According to DFT (r2SCAN), Sr₃SiP₄ [Pnma] (calculated at 600 K) has a median free path (heat carriers) of 16 nm, a median speed (heat carriers) of 2.6 km/s and a median lifetime (heat carriers) of 4.9 ps.

At the r2SCAN+rVV10 and r2SCAN level, FeOCl-type ZrNI shows a mean longitudinal polar phonon of 58 meV.

At the DFT (r2SCAN) level, Sc₂TeO₆ [P321] (remark: without LO-TO splitting) shows a highest zone-center phonon of 780 cm⁻¹.

According to r2SCAN + SOC, B20 RhGe [P213] (remark: The undoped crystal's own electrons and holes change the coefficient by 10 μV/K or more up to 10²¹ per cm³ at 300 K, up to 10²¹ at 600 K and up to 10²¹ at 900 K, and the second set's often at heavier doping and lower temperature too. Those values hang on the overlap, and on giving electrons and holes the same relaxation time. HSE06 gives these bands no gap) has a undoped conductivity over relaxation time (300 K) of 55 ×10¹⁸ per Ω m s, a undoped conductivity over relaxation time (600 K) of 60 ×10¹⁸ per Ω m s and a undoped conductivity over relaxation time (900 K) of 67 ×10¹⁸ per Ω m s.

According to hybrid DFT (HSE06), Ba₂BiFeO₆ [Fm3̄m] has an electronic permittivity of 5.70, a refractive index of 2.39, a birefringence of 0.000, a reflectance below the gap of 0.168 and an electronic polarisability of 20.6 Å³ per formula unit.

According to HSE06 + SOC, holes in the valence band of monazite-type BiPO₄ has a Seebeck coefficient at 300 K (doping 1e+18 per cm³) of 648 μV/K, a Seebeck coefficient at 300 K (doping 1e+19 per cm³) of 450 μV/K, a Seebeck coefficient at 300 K (doping 1e+20 per cm³) of 262 μV/K and a Seebeck coefficient at 300 K (doping 1e+21 per cm³) of 124 μV/K.

At the r2SCAN + SOC level, holes in the valence band of PbVO₃Cl [Pnma] shows a Seebeck coefficient at 600 K (doping 1e+18 per cm³) of 789 μV/K, a Seebeck coefficient at 600 K (doping 1e+19 per cm³) of 591 μV/K, a Seebeck coefficient at 600 K (doping 1e+20 per cm³) of 393 μV/K and a Seebeck coefficient at 600 K (doping 1e+21 per cm³) of 197 μV/K.

According to DFT (r2SCAN), CaPtIrO₆ [P3̄1c] has a volume of 13 Å³ per atom.

At the DFT (r2SCAN) level, Ag₂ZnO₄ [I4₁/a] (remark: has imaginary modes) shows a most imaginary phonon frequency of -39 cm-1, a highest phonon frequency of 643 cm-1 and a highest longitudinal phonon frequency at gamma of 643 cm-1.

According to PBEsol + SOC, IrSb [P6₃/mmc] has a phonon energy below which half of the resistivity at 77 K lies of 6.5 meV.

At the DFT (r2SCAN) level, BaBe₂N₂ [I4/mcm] (remark: without LO-TO splitting) shows a highest zone-center phonon of 1000 cm⁻¹.

According to r2SCAN + SOC, CB electrons in Cs₃Bi₂Br₉ [P3̄m1] has a Seebeck coefficient at 300 K (doping 1e+18 per cm³) of -460 μV/K, a Seebeck coefficient at 300 K (doping 1e+19 per cm³) of -267 μV/K, a Seebeck coefficient at 300 K (doping 1e+20 per cm³) of -110 μV/K and a Seebeck coefficient at 300 K (doping 1e+21 per cm³) of -22 μV/K.

According to DFT (r2SCAN), NbAu₂ [P6/mmm] (remark: without LO-TO splitting) has a highest zone-center phonon of 171 cm⁻¹.

At the HSE06 + SOC level, CB electrons in BaCaAl₄O₈ [P3̄1m] shows a Seebeck coefficient at 900 K (doping 1e+18 per cm³) of -518 μV/K, a Seebeck coefficient at 900 K (doping 1e+19 per cm³) of -322 μV/K and a Seebeck coefficient at 900 K (doping 1e+20 per cm³) of -144 μV/K.

At the HSE06 + SOC level, Cu2ZnSnS4 [Pmn21] shows a undoped Seebeck coefficient with scattering by density of states (900 K) of -682 μV/K.

At the DFT (r2SCAN) level, Ca₄YO(BO₃)₃ [Cm] shows a rms displacement along one axis at 0 K (Ca) of 0.049 Å, a rms displacement along one axis at 0 K (Y) of 0.037 Å, a rms displacement along one axis at 0 K (B) of 0.053 Å and a rms displacement along one axis at 0 K (O) of 0.061 Å.

At the r2SCAN+U level, MgNiPt₂O₆ [Cmmm] (calculated at 600 K) shows a frequency below which heat is carried (50%) of 73 cm-1 and a frequency below which heat is carried (90%) of 217 cm-1.

According to DFT (r2SCAN), alpha-quartz-type GaAsO₄ [P3₁21] has a largest shear thickness coupling k2 of 7.2 %, a largest clamped film e31f of 0.42 C/m² and a largest harvesting figure of 3.3 GPa.

According to DFT (r2SCAN), SrGaGeH [P3m1] has a mean longitudinal polar phonon of 40 meV.

At the DFT (r2SCAN) level, Nb₂RuPdSn₂ [I4̄2d] shows a highest polar longitudinal frequency of 265 cm-1.

At the r2SCAN + SOC level, Li₄Sr₃Sb₄ [Immm] (remark: The undoped crystal's own electrons and holes change the coefficient by 10 μV/K or more up to 10²⁰ per cm³ at 300 K, up to 10²¹ at 600 K and up to 10²¹ at 900 K, and the second set's often at heavier doping and lower temperature too. Those values, of which some even have their sign reversed, hang on the overlap, and on giving electrons and holes the same relaxation time. r2SCAN can close a real gap. HSE06 gives these bands no gap) shows a undoped carriers of each sign (300 K) of 2e+20 per cm³, a undoped carriers of each sign (600 K) of 2.3e+20 per cm³ and a undoped carriers of each sign (900 K) of 2.9e+20 per cm³.

According to r2SCAN + SOC, Cu₂CdSnSe₂S₂ [C2] (remark: The undoped crystal's own electrons and holes change the coefficient by 10 μV/K or more up to 10¹⁹ per cm³ at 300 K, up to 10²⁰ at 600 K and up to 10²⁰ at 900 K, and the second set's often at heavier doping and lower temperature too. Those values, of which some even have their sign reversed, hang on the gap, and on giving electrons and holes the same relaxation time. r2SCAN usually makes a gap too narrow. HSE06 gives these bands a gap of 0.83 eV) has a undoped Seebeck coefficient (best conducting, 300 K) of -159 μV/K, a undoped Seebeck coefficient (best conducting, 600 K) of -96 μV/K, a undoped Seebeck coefficient (best conducting, 900 K) of -81 μV/K, a undoped Seebeck coefficient (second, 300 K) of -146 μV/K, a undoped Seebeck coefficient (second, 600 K) of -74 μV/K and a undoped Seebeck coefficient (second, 900 K) of -51 μV/K.

At the r2SCAN+U and HSE06 level, Fe₂BP₃O₁₂ [P6₃/m] shows a strongest infrared line of 1060 cm-1, a strongest infrared line's intensity of 3883 km/mol, a total infrared intensity of 19243 km/mol and a highest polar longitudinal frequency of 1464 cm-1.

According to DFT (r2SCAN), Sr₃Ga₃Ge₂NbO₁₄ [P321] (calculated at 600 K) has a lattice thermal conductivity (a) of 1.2 W/(m K), a lattice thermal conductivity (b) of 1.2 W/(m K) and a lattice thermal conductivity (c) of 1.5 W/(m K).